Simulation summary

| formula | space group | functional | result |
|---|---|---|---|
| Bi2O2SeCl | P4/nmm | r²SCAN+rVV10 | bulk modulus 75 GPa |
| MgBe2S3 | R3m | HSE06 hybrid DFT | volume 16 Å³/atom |
| BiHf4Zr3O16 | P1 | r2SCAN meta-GGA | magnetic moment 0.0 μB/atom |
| AuTi4GeN3 | P2/m | a learned potential, on a structure that the potential relaxed and DFT didn't | volume by a learned potential, on a structure that it relaxed and DFT didn't 11.86 Å³ per atom; formation energy by a learned potential, on a structure that it relaxed and DFT didn't -1.284 eV per atom; energy above rivals by a learned potential, on a structure that it relaxed and DFT didn't 63 meV per atom |